DFT results

crystal  case  functional  remark  square root of the second central moment of the full EPR spectrum due to In, Ga and H hyperfine interactions [mT]  standard deviation of the full EPR spectrum due to In, Ga and H hyperfine splittings excluding the largest-contributing nucleus [mT]  spin participation number divided by the number of atoms in the cell (N ≈ 170)
amorphous InGaZnO4 of low density (5.53 g/cm³)  O vacancy holding one H (charge 0; as H on metal; the missing O was bonded to 1 In, 1 Ga and 1 Zn; nearest metals Zn at 1.8 Å, In at 2.4 Å, Ga at 2.8 Å, In at 3.2 Å and Zn at 3.4 Å)  LAK on r2SCAN geometries  not checked against measurements; a learned potential made the glass; it may ionize in a larger cell; this form is never the stable one in HSE06  589.6  14.6  0.028